DFT results

[r²SCAN] TiO2 (C2/c): bulk modulus = 55 GPa [expt.: TiO2 (rutile, P42/mnm): bulk modulus 224 GPa]